DFT results

Calculations on the band of the antisymmetric deformation of CH3 bonded to Si (4 modes per cell) at the reacting site after the step O-H* + SiMe3(OEt) → O-SiMe2(OEt)* + CH4 on amorphous SiO2 with 4.1 OH per nm² (1.5 nm² cell) with r2SCAN+rVV10 (remark: not checked against measurements; one small patch, and a learned potential made the glass; the product may have lower forms) yield an infrared intensity per cell for polarization perpendicular to the surface of 6.4 km/mol.